DFT results

At the r2SCAN meta-GGA level, Si: silicon with 2 B added and 3 Si removed, in charge state −1, structure 96c0c8 shows a total energy change from the initial state of -0.43 eV.